DFT results

With r2SCAN+rVV10, we obtain for AuK2Sb (space group Cmcm, No. 63) a crystal density of 5.02 g/cm³, a signed distance to the hull of all other phases (positive above) of -37 meV per atom and an E_coh of 2.70 eV per atom. With DFT (PBE), we obtain for InAs (space group P4/nmm) a crystal density of 6.26 g/cm³, a signed distance to the hull of all other phases (positive above) of 261 meV per atom, an E_coh of 2.62 eV per atom and a DOS at EF of 0.26 per eV per atom. Experimentally, InAs (F-43m) has a density of 5.67 g/cm³ and a cohesive energy of 131.5 kcal/mol, or 2.851 eV per atom (atomization energy per formula unit). Calculations on FeLaB (space group P4/nmm, No. 129) with r2SCAN+rVV10 yield a maximum local magnetic moment of 1.84 Bohr magnetons, a magnetisation μ0M of 0.00 T, a spin polarization ratio at the Fermi energy (absolute value) of 0.0 % and a magnetic energy difference ΔE = E_other − EFM (lowest-energy other order) of -16 meV per magnetic atom. With G₀W₀@r2SCAN, we obtain for MgSO4 (space group Pnma) a smallest direct quasiparticle gap from G0W0 on top of r2SCAN of 9.79 eV and a G₀W₀/r²SCAN gap difference Eg(direct) − Eg(fundamental) of 0.06 eV. Calculations on FeTiSi (space group P-62m, No. 189) with DFT (PBE) yield a maximum local magnetic moment of 1.15 Bohr magnetons, a magnetisation μ0M of 0.11 T, a spin polarization ratio at the Fermi energy (absolute value) of 51 % and a magnetic energy difference ΔE = E_other − EFM (lowest-energy other order) of -16.3 meV per magnetic atom. With DFT (r2SCAN), we obtain for AuGdGe (space group P-6m2, No. 187) a maximum local magnetic moment of 7.09 Bohr magnetons, a magnetisation μ0M of 0.00 T, a spin polarization ratio at the Fermi energy (absolute value) of 0.0 % and a magnetic energy difference ΔE = E_other − EFM (lowest-energy other order) of -10 meV per magnetic atom. With DFT (r2SCAN), we obtain for ZnCdSiTe4 (space group I-4, No. 82) a net magnetic moment μ of 0.00 μ_B/atom. Calculations on gamma-MnO2 (space group C2/m) (start: HSE06) with spin-polarised G₀W₀@HSE06 yield an energy of the lowest unoccupied d state relative to the CBM (G0W0 on HSE06) of 0.00 eV. With DFT (r2SCAN), we obtain for Mg2AlCr3Te8 (space group P-4m2) a maximum local magnetic moment of 3.47 Bohr magnetons, a magnetisation μ0M of 0.28 T, a spin polarization ratio at the Fermi energy (absolute value) of 76 % and a magnetic energy difference ΔE = E_other − EFM (lowest-energy other order) of 13.7 meV per magnetic atom. Calculations on antimony sulfobromide (space group Pnma, No. 62) with r2SCAN+rVV10 yield a net magnetic moment μ of 0.00 μ_B/atom. Calculations on Al2Mg15Ca2 (space group R-3m, No. 166) with DFT (r2SCAN) yield a ΔHf of -0.01 eV per atom. With DFT (r2SCAN), we obtain for Mo2NF5 (space group P4/mmm, No. 123) an average volume per atom of 16.0 Å³/atom. Calculations on NaCsO (space group P4/nmm, No. 129) with hybrid DFT (HSE06) yield a calculated Eg of 2.57 eV. With HSE06+D3, we obtain for Hg3S2 (space group C2, No. 5) a net magnetic moment μ of 0.00 μ_B/atom. With DFT (r2SCAN), we obtain for Be2LiCsAs2 (space group P-3m1, No. 164) a net magnetic moment μ of 0.00 μ_B/atom. With r2SCAN+rVV10, we obtain for AgGdCaS3 (space group C2/m, No. 12) a maximum local magnetic moment of 6.96 Bohr magnetons and a magnetic energy difference ΔE = E_other − EFM (lowest-energy other order) of -3 meV per magnetic atom. Calculations on Ni3Cu2O5 (space group R-3m, No. 166) with DFT (r2SCAN) yield an average volume per atom of 9.1 Å³/atom. With DFT (r2SCAN), we obtain for Ir5Rh3Tm8 (space group Pm-3m, No. 221) a crystal density of 14.43 g/cm³, a signed distance to the hull of all other phases (positive above) of 3 meV per atom and a DOS at EF of 0.33 per eV per atom. With hybrid DFT (HSE06), we obtain for LuAcS3 (space group Cmcm) a calculated Eg of 1.75 eV. With DFT (r2SCAN), we obtain for Ni3SiH (space group P4/mbm, No. 127) a net magnetic moment μ of 0.00 μ_B/atom. With DD-r2SCANH with spin-orbit coupling, we obtain for AuRbTe (space group Pmma, No. 51) a minimum direct energy gap less the fundamental gap with the dielectric-dependent hybrid DD-r²SCANH of 0.00 eV. Calculations on Cs2AlH6B (space group Cmcm, No. 63) (spin-restricted) with DFT (r2SCAN) yield a calculated Eg of 1.00 eV. Calculations on yttrium oxyhydroxide (space group Pmn21, No. 31) with r2SCAN+rVV10 yield a ΔHf of -2.87 eV per atom. Calculations on Mn12MgLu10C18 (space group I-43m, No. 217) (double counting: fixed, kelvin: 600) with PBEsol+DMFT at 600 K with a fixed double counting, paramagnetic yield an energy gap from paramagnetic DMFT of 0.0 eV, a DFT+DMFT mass enhancement factor of 1.4, an electronic specific heat coefficient γ per formula unit from dynamical mean-field theory of 102.2 mJ/(mol K²), a maximum persistent local magnetic moment along one axis in the paramagnetic state (DMFT) of 0.3 Bohr magnetons and a largest equal-time local moment along one axis in DMFT of 1.94 Bohr magnetons.